formula	space group	theory	calculated smallest valence-to-conduction band gap at the same k-point [eV]
cubic PbZn3S4	P-43m, no. 215	WC	1.790